DFT results

[hybrid DFT (HSE06)] alpha-alumina, La–O complex (La_Al–Oᵢ), charge +2, spin 1, about C1 symmetry, nucleus: O with 1 O at 1.32 Å, 2 Al at 1.88 to 2.11 Å and 1 La at 2.60 Å, 5.15 Å from the atom with the most spin: smallest-magnitude principal value of the ¹⁷O hyperfine tensor = 13.7 MHz, intermediate-magnitude principal value of the ¹⁷O hyperfine tensor = 15.4 MHz, principal component of A(¹⁷O) with the largest absolute value = -67.4 MHz, core-polarisation term of the isotropic ¹⁷O HFCC = 21.7 MHz
[hybrid DFT (HSE06)] monoclinic hafnium oxide, N–S complex (N_O–S_O), charge 0, spin 1/2, on the O site with 4 Hf at a mean 2.20 Å and the O site with 3 Hf at a mean 2.08 Å, about C1 symmetry, nucleus: O with 3 Hf at 2.02 to 2.23 Å, 4.86 Å from the atom with the most spin (remark: this charge is never the stable one): smallest-magnitude principal value of the ¹⁷O hyperfine tensor = -1.93 MHz, intermediate-magnitude principal value of the ¹⁷O hyperfine tensor = -2.03 MHz, principal component of A(¹⁷O) with the largest absolute value = -14.8 MHz, core-polarisation term of the isotropic ¹⁷O HFCC = 3.49 MHz
[hybrid DFT (HSE06)] cubic yttrium oxide in Ia-3, Si–vacancy complex (Si_Y–V_O), charge +2, spin 1/2, on the Y site with 6 O at a mean 2.28 Å, about C1 symmetry, nucleus: O with 1 Si at 1.68 Å and 3 Y at 2.46 to 2.76 Å, 2.46 Å from the atom with the most spin: smallest-magnitude principal value of the ¹⁷O hyperfine tensor = -11.2 MHz, intermediate-magnitude principal value of the ¹⁷O hyperfine tensor = -11.3 MHz, principal component of A(¹⁷O) with the largest absolute value = -18.2 MHz, core-polarisation term of the isotropic ¹⁷O HFCC = 1.44 MHz